La3CrC3 in No. 63 | r2SCAN | field gradient Vzz (Cr): 10.0 ×10²¹ V/m² | field gradient's asymmetry (Cr): 0.65 | quadrupole coupling size (Cr): 36.3 MHz | highest NQR line (Cr): 19.4 MHz